When a bismuth atom occupying a tellurium lattice site (Bi<sub>Te</sub>) (site 3 of 8) in trigonal W<sub>2</sub>MoVTe<sub>8</sub> (P3m1) (1 in 24) is calculated with rVV10 (remark: doubtful: the moment doesn't fit the electron count, so bands are partly filled on this k-mesh), the net spin magnetic moment per cell is 3.894 Bohr magnetons and the maximum local spin moment is 1.231 Bohr magnetons.

When a rhenium atom occupying an indium lattice site (Re<sub>In</sub>) in orthorhombic InS (Pnnm) (1 in 16) is calculated with HSE06, the net spin magnetic moment per cell is 2 Bohr magnetons and the maximum local spin moment is 1.247 Bohr magnetons.

When Sn substituting for V in ScVO4 (Cmcm) (1 in 6) is calculated with vdW-DF-C09, the net spin magnetic moment per cell is 1 Bohr magnetons and the maximum local spin moment is 0.328 Bohr magnetons.

When a neutral Ge vacancy in CuCrGeS4 (C2/m) (28-atom cell) is calculated with LDA (remark: doubtful), the net spin magnetic moment per cell is 0.316 Bohr magnetons and the maximum local spin moment is 2.376 Bohr magnetons.